DFT results

| compound | symmetry | theory | E_f [eV per atom] |
|---|---|---|---|
| SrAl2Te4 | I422 | PBEsol | -0.81 |
| K2AcSbSe4 | P2/m | mBEEF | -1.35 |